Calculated properties

1. NiCuAl2 (space group P4/mmm), (110) surface plane, d_slab = 6.2 Å: LDA E_surf 1.77 J/m2
2. WTiIr2O8 (space group Immm), (010) surface plane, d_slab = 9.7 Å: r²SCAN E_surf 1.76 J/m2
3. TiMoC (space group P3m1), (11-20) surface plane, d_slab = 4.5 Å: RPBE (remark: doubtful: it includes the strain energy of another functional's geometry) E_surf 2.87 J/m2
4. CdZnSe2 (space group P3m1), (11-20) surface, 8.4 Å film: PBE+D3(BJ) (remark: doubtful: it includes the strain energy of another functional's geometry) E_surf 0.40 J/m2
5. ordered NiGe0.5Si0.5 (space group Pmc2_1), (010) surface plane, d_slab = 11.5 Å: PBE E_surf 1.90 J/m2
6. CuPt-ordered In0.5Ga0.5As, (11-20) surface plane, d_slab = 6.2 Å: PBE E_surf 0.50 J/m2
7. Cd3S2Se (space group P3m1), (11-20) surface plane, d_slab = 8.5 Å: PBE E_surf 0.30 J/m2
8. ordered Na0.5Li0.5Cl (space group R-3m), (11-20) surface plane, d_slab = 5.6 Å: PET-OMAD-S (machine-learned potential) E_surf 0.35 J/m2